First-principles data

anatase TiO<sub>2</sub>, nitrogen at the oxygen position, spin-polarized, total moment 1 μB at charge state 0 and 0 μB at charge state -1 | HISS (remark: one charge is never the lowest (negative U); the host also self-traps holes; such values missed their lab check) | vertical emission energy if radiative (hole capture at charge -1) 1.08 eV | vertical photoionization energy (hole release from charge 0) 3.69 eV
monoclinic HfO<sub>2</sub> (P2<sub>1</sub>/c), nickel interstitial, spin-polarized, total moment 1 μB at charge state +1 and 0 μB at charge state 0 | HISS (remark: a lower electronic state was found; the host also self-traps holes; such values missed their lab check) | vertical emission energy if radiative (hole capture at charge 0) 3.62 eV
InGaZnO<sub>4</sub> (P2/m), pair made of a native oxygen interstitial and tungsten at the indium position, ordered-cation cell, In site, coordination number 6 (O), d<sub>avg</sub> = 2.19 Å, M = 0 μB (q = +3), M = 1 μB (q = +2), metastable at q = +3 | HISS (remark: a lower electronic state was found; one charge is never the lowest (negative U); such values missed their lab check) | vertical emission energy if radiative (electron capture at charge +3) 0.51 eV | vertical photoionization energy (hole release from charge +3) 3.54 eV
low quartz (SiO<sub>2</sub>), pair made of germanium at the silicon position and boron at the silicon position, total spin moment of 1 μB in the -2 charge state and 0 μB in the -3 charge state, with a metastable structure in the -2 charge state | HISS (remark: it has rearranged away from the named sites; one charge is never the lowest (negative U); the pair isn't bound at some charges; an unsure charge correction; such values missed their lab check) | vertical emission energy if radiative (electron capture at charge -2) 1.33 eV | vertical photoionization energy (electron release from charge -3) 4.41 eV | vertical emission energy if radiative (hole capture at charge -3) 4.57 eV | vertical photoionization energy (hole release from charge -2) 7.64 eV
bixbyite In<sub>2</sub>O<sub>3</sub>, pair made of a fluorine interstitial and an indium-site vacancy, at the In site with 6 O neighbors (average distance 2.19 Å), spin moment 2 μB in the 0 charge state and 1 μB in the -1 charge state | r2SCAN (remark: the same atoms are lower as another defect; one charge is never the lowest (negative U); the host also self-traps holes; such energies were too low in their lab check) | vertical emission energy if radiative (hole capture at charge -1) 0.43 eV
theta-Al<sub>2</sub>O<sub>3</sub>, nitrogen at the oxygen position, O site with 3 Al ligands, mean bond length 1.79 Å, net spin moment 1 μB when the charge is 0 and 0 μB when it is -1, metastable geometry at charge -1 | HISS (remark: such values missed their lab check) | vertical emission energy if radiative (electron capture at charge 0) 2.39 eV | vertical photoionization energy (electron release from charge -1) 5.19 eV | vertical emission energy if radiative (hole capture at charge -1) 2.65 eV | vertical photoionization energy (hole release from charge 0) 5.45 eV
cubic Y2O3 (Ia-3), Co on Y's site, on the Y site with 6 O neighbours at a mean 2.28 Å, net spin 6 μB at charge +2 and 5 μB at charge +1, in a metastable form at charge +1 | DD-r²SCAN (remark: the same atoms are lower as another defect; the spin is unsure; a lower electronic state was found; the host also self-traps holes; such values missed their lab check) | vertical emission energy if radiative (hole capture at charge +1) 0.18 eV | vertical photoionization energy (hole release from charge +2) 2.73 eV
hexagonal GeO<sub>2</sub>, germanium-site vacancy, spin-polarized, total moment 1 μB at charge state -3 and 0 μB at charge state -4 | DD-r²SCAN (remark: one charge is never the lowest (negative U); an unsure charge correction; such values missed their lab check) | vertical emission energy if radiative (electron capture at charge -3) 0.58 eV | vertical photoionization energy (electron release from charge -4) 4.87 eV | vertical emission energy if radiative (hole capture at charge -4) 2.95 eV | vertical photoionization energy (hole release from charge -3) 7.25 eV
rock-salt MgO, germanium at the magnesium position, spin-polarized, total moment 1 μB at charge state +1 and 0 μB at charge state 0 | r2SCAN (remark: one charge is never the lowest (negative U); such energies were too low in their lab check) | vertical emission energy if radiative (electron capture at charge +1) 1.21 eV | vertical photoionization energy (electron release from charge 0) 4.20 eV | vertical emission energy if radiative (hole capture at charge 0) 1.49 eV | vertical photoionization energy (hole release from charge +1) 4.48 eV
β-Ga2O3 (C2/m), Ca on Ga's site next to a vacancy of Ga, on the Ga site with 4 O neighbours at a mean 1.84 Å and the Ga site with 4 O neighbours at a mean 1.84 Å, net spin 4 μB at charge +2 and 3 μB at charge +1, in a metastable form at charge +1 | DD-r²SCAN (remark: it has rearranged away from the named sites; one charge is never the lowest (negative U); the same atoms are lower as another defect; the spin is unsure; the host also self-traps holes; such values missed their lab check) | vertical emission energy if radiative (hole capture at charge +1) 0.21 eV | vertical photoionization energy (hole release from charge +2) 3.02 eV
hexagonal La2O3 (P-3m1), Si on La's site, net spin 1 μB at charge 0 and 0 μB at charge -1, in a metastable form at charge 0 | HSE06 (remark: one charge is never the lowest (negative U); such energies were too low in their lab check) | vertical emission energy if radiative (electron capture at charge 0) 0.32 eV | vertical photoionization energy (electron release from charge -1) 3.02 eV
ordered Hf<sub>0.5</sub>Zr<sub>0.5</sub>O<sub>2</sub> (Pc), pair made of an oxygen-site vacancy and gallium at the hafnium position, O position, neighbour shell 2 Hf + 1 Zr averaging 2.11 Å, spin moment 0 μB at q = -1, 1 μB at q = -2 | HSE06 (remark: the host also self-traps holes; such energies were too low in their lab check) | vertical emission energy if radiative (hole capture at charge -2) 4.22 eV
tetragonal SrTiO3 (I4/mcm), Ag on Ti's site, net spin 0 μB at charge +1 and 1 μB at charge 0 | r2SCAN (remark: the same atoms are lower as another defect; one charge is never the lowest (negative U); depends on the cell's size; may include a distortion of the host itself; such energies were too low in their lab check) | vertical emission energy if radiative (electron capture at charge +1) 0.80 eV | vertical photoionization energy (hole release from charge +1) 1.50 eV
4H-SiC (P6<sub>3</sub>mc), pair made of a nitrogen interstitial and nitrogen at the carbon position, at a cubic (k) C lattice site, total spin moment 0 μB in the +2 charge state and 1 μB in the +1 charge state | DD-r²SCAN (remark: the pair isn't bound at some charges; such values missed their lab check) | vertical emission energy if radiative (electron capture at charge +2) 2.51 eV | vertical photoionization energy (electron release from charge +1) 3.49 eV | vertical photoionization energy (hole release from charge +2) 0.99 eV
baddeleyite (ZrO<sub>2</sub>), carbon interstitial, spin-polarized, total moment 1 μB at charge state +1 and 0 μB at charge state 0 | HISS (remark: one charge is never the lowest (negative U); the host also self-traps holes; such values missed their lab check) | vertical emission energy if radiative (hole capture at charge 0) 2.81 eV | vertical photoionization energy (hole release from charge +1) 5.81 eV
w-AlN, palladium at the aluminum position, spin-polarized, total moment 2 μB at charge state -1 and 1 μB at charge state -2 | DD-r²SCAN (remark: such values missed their lab check) | vertical emission energy if radiative (electron capture at charge -1) 1.93 eV | vertical photoionization energy (electron release from charge -2) 3.28 eV | vertical emission energy if radiative (hole capture at charge -2) 3.37 eV | vertical photoionization energy (hole release from charge -1) 4.72 eV
ZB InP, ruthenium at the indium position, spin-polarized, total moment 0 μB at charge state +1 and 1 μB at charge state 0 | HISS (remark: such values missed their lab check) | vertical emission energy if radiative (electron capture at charge +1) 0.63 eV | vertical photoionization energy (electron release from charge 0) 1.11 eV | vertical emission energy if radiative (hole capture at charge 0) 0.62 eV | vertical photoionization energy (hole release from charge +1) 1.10 eV
hafnon (HfSiO<sub>4</sub>), zinc at the hafnium position, spin-polarized, total moment 1 μB at charge state +1 and 0 μB at charge state 0 | DD-r²SCAN (remark: the same atoms are lower as another defect; such values missed their lab check) | vertical emission energy if radiative (electron capture at charge +1) 5.71 eV | vertical photoionization energy (hole release from charge +1) 2.88 eV
diamond cubic Si (Fd-3m), Pt on Si's site next to interstitial F, net spin 0 μB at charge +1 and 1 μB at charge 0, in a metastable form at charge +1 | HSE06 (remark: such energies were too low in their lab check) | vertical emission energy if radiative (electron capture at charge +1) 0.44 eV | vertical photoionization energy (electron release from charge 0) 0.67 eV | vertical emission energy if radiative (hole capture at charge 0) 0.47 eV | vertical photoionization energy (hole release from charge +1) 0.71 eV
wurtzite GaN, pair made of a hydrogen interstitial and manganese at the gallium position, spin-polarized, total moment 3 μB at charge state +2 and 4 μB at charge state +1 | HSE06 (remark: the pair isn't bound at some charges; such energies were too low in their lab check) | vertical emission energy if radiative (electron capture at charge +2) 2.19 eV | vertical photoionization energy (hole release from charge +2) 1.02 eV
C (Fd-3m), Au on C's site, net spin 1 μB at charge +2 and 2 μB at charge +1 | HSE06 (remark: the spin is unsure; such energies were too low in their lab check) | vertical emission energy if radiative (electron capture at charge +2) 4.50 eV | vertical photoionization energy (electron release from charge +1) 4.88 eV | vertical emission energy if radiative (hole capture at charge +1) 0.41 eV | vertical photoionization energy (hole release from charge +2) 0.79 eV
zinc-blende AlAs, aluminum-site vacancy, spin-polarized, total moment 1 μB at charge state -2 and 0 μB at charge state -3 | HSE06 (remark: such energies were too low in their lab check) | vertical emission energy if radiative (electron capture at charge -2) 0.37 eV | vertical photoionization energy (electron release from charge -3) 1.00 eV | vertical emission energy if radiative (hole capture at charge -3) 1.08 eV | vertical photoionization energy (hole release from charge -2) 1.72 eV
β-Si<sub>3</sub>N<sub>4</sub> (P6<sub>3</sub>/m), pair made of a silicon-on-nitrogen antisite and boron at the silicon position, N site with 3 Si ligands, mean bond length 1.74 Å, net spin moment 1 μB when the charge is -1 and 0 μB when it is -2, metastable geometry at charge -1 | r2SCAN (remark: one charge is never the lowest (negative U); the same atoms are lower as another defect; such energies were too low in their lab check) | vertical emission energy if radiative (electron capture at charge -1) 1.14 eV | vertical photoionization energy (electron release from charge -2) 2.99 eV | vertical emission energy if radiative (hole capture at charge -2) 2.00 eV | vertical photoionization energy (hole release from charge -1) 3.85 eV
CaF2 (Fm-3m), O on F's site, net spin 1 μB at charge +2 and 0 μB at charge +1 | HISS (remark: such values missed their lab check) | vertical emission energy if radiative (electron capture at charge +2) 6.73 eV | vertical photoionization energy (hole release from charge +2) 3.87 eV
rutile SnO<sub>2</sub> (P4<sub>2</sub>/mnm), magnesium at the tin position, spin-polarized, total moment 2 μB at charge state 0 and 1 μB at charge state -1 | DD-r²SCAN (remark: such values missed their lab check) | vertical emission energy if radiative (electron capture at charge 0) 0.98 eV | vertical photoionization energy (electron release from charge -1) 3.60 eV | vertical emission energy if radiative (hole capture at charge -1) 0.39 eV | vertical photoionization energy (hole release from charge 0) 3.01 eV
zinc-blende GaP (F-43m), native gallium interstitial, spin-polarized, total moment 0 μB at charge state +3 and 1 μB at charge state +2 | r2SCAN (remark: one charge would lose its carrier to a band; such energies were too low in their lab check) | vertical emission energy if radiative (electron capture at charge +3) 1.76 eV | vertical photoionization energy (hole release from charge +3) 0.08 eV
ZB GaAs, pair made of a gallium-site vacancy and beryllium at the gallium position, spin-polarized, total moment 2 μB at charge state -2 and 1 μB at charge state -3 | DD-r²SCAN (remark: the pair isn't bound at some charges; such values missed their lab check) | vertical emission energy if radiative (electron capture at charge -2) 0.45 eV | vertical photoionization energy (hole release from charge -2) 0.90 eV
Si2N2O (Cmc21), Sc on Si's site, net spin 1 μB at charge 0 and 0 μB at charge -1 | r2SCAN (remark: such energies were too low in their lab check) | vertical emission energy if radiative (electron capture at charge 0) 4.70 eV | vertical photoionization energy (hole release from charge 0) 0.93 eV